Hf6MnZn5 (space group Immm), (001) surface, 20.5 Å film by r2SCAN → D(E) averaged from about 0.2 eV below to about 0.2 eV above EF 0.592 states/eV per atom
Rb3RhF6 (space group P-1), Ti substituting for Rh, 1 in 4 by r²SCAN+rVV10 (remark: doubtful) → computed maximum gap around the Fermi energy 1.029 eV
CuRhTi (space group I4mm), neutral Cu antisite on the Ti site, 27-atom simulation cell by HISS → D(E) averaged from about 0.4 eV below to about 0.4 eV above EF 0.271 states/eV per atom
SrMg2PtIn (space group I4mm), neutral In-on-Pt antisite, 25-atom cell by HSE06 → D(E) averaged from about 0.4 eV below to about 0.4 eV above EF 0.450 states/eV per atom
ordered Ga0.75Al0.25P0.75Sb0.25 (space group P3m1), Al-site Zn (next to 3 P and 1 Sb), substituted fraction x = 1/6 by HSE06 (remark: doubtful) → total spin moment ms of the cell 0.000 Bohr magnetons, largest local magnetic moment (spin contribution) 0.006 Bohr magnetons
InZn2AgSr (space group Imm2), (010)-oriented surface, thickness t = 8.7 Å by MACE-MPA-0 (machine-learned potential) → surface energy 0.62 J/m²
PdBe12 (space group I4/mmm), neutral Pd vacancy, Be-rich environment, 52 atoms per supercell by HSE06 (remark: doubtful: it includes the strain energy of another functional's geometry) → energy of formation 3.20 eV
Ga2GeO5 (space group Pnnm), Se substituting for O (site 2 of 4), 1 in 20 by MACE-MPA-0+D3(BJ) (machine-learned potential) → ΔE_sub 3.75 eV
Co2Fe2Mo (space group P-1) by PBEsol → D(E) averaged from about 0.4 eV below to about 0.4 eV above EF 1.086 states/eV per atom, spin polarization ratio near the Fermi energy -36.86 %, GH 84.56 GPa, VRH Young's modulus 226.5 GPa, largest local magnetic moment (spin contribution) 2.271 Bohr magnetons, Hill-averaged Poisson ratio 0.339
ordered In0.8Al0.2P0.8Sb0.2 (space group I-4m2) by PET-OMat-S (machine-learned potential) → atomic volume 26.9 Å3/atom
Cu5Ta (space group P4/mmm) by HSE06 (remark: doubtful: it includes the strain energy of another functional's geometry) → E_form 0.10 eV per atom
AlPtCaSr (space group R3m), (11-20)-oriented surface, thickness t = 12.9 Å by TM → D(E) averaged from about 0.2 eV below to about 0.2 eV above EF 0.833 states/eV per atom
V6GeSb (space group Pm-3), Si substituting for Ge, 1 in 4 by HSEsol → D(E) averaged from about 0.4 eV below to about 0.4 eV above EF 0.693 states/eV per atom
Mg5CaSe6 (space group C2/m), neutral Mg vacancy (site 1 of 3), 36-atom simulation cell by SG4 → computed maximum gap around the Fermi energy 2.185 eV, computed energy separation between the highest filled and lowest empty states 0.000 eV
AlNiPtLa (space group R3m), Al-site Ga, substituted fraction x = 1/8 by HSE06 (remark: doubtful: it includes the strain energy of another functional's geometry) → ΔE_sub 0.25 eV
EuHgSnS4 (space group Ama2), neutral Eu vacancy, 28-atom cell, from the pure elements by PBEsol → energy of formation 5.40 eV
CdPb3S4 (space group Imm2), (100)-oriented surface, thickness t = 8.1 Å by HSE12+SOC → computed direct band gap 2.307 eV
Ag6Zn6Sn (space group C2/m), Ga substituting for Zn (site 1 of 2), 1 in 12 by PBEsol → ΔE_sub 0.06 eV
ZnSiO3 (space group Ibam), Si-site Sb, substituted fraction x = 1/8 by mBEEF → computed maximum gap around the Fermi energy 2.260 eV, computed energy separation between the highest filled and lowest empty states 1.007 eV
CrK2FrO4 (space group I-42m), (100)-oriented surface, thickness t = 12.7 Å by r2SCAN → total magnetic moment per atom 0.12 Bohr magnetons per atom
FeV3Hf2 (space group R-3m) by PBEsol → D(E) averaged from about 0.4 eV below to about 0.4 eV above EF 1.017 states/eV per atom
InCu3Se4 (space group I-42m) by HISS → computed E_gap 0.00 eV
rock-salt TiC, C-site Cl, substituted fraction x = 1/27 by r²SCAN+D3(BJ)-ATM (remark: doubtful) → ΔE_sub 0.38 eV
AuPd2Ca4 (space group R-3m), neutral Au antisite on the Pd site, 28-atom simulation cell by WC → D(E) averaged from about 0.4 eV below to about 0.4 eV above EF 0.542 states/eV per atom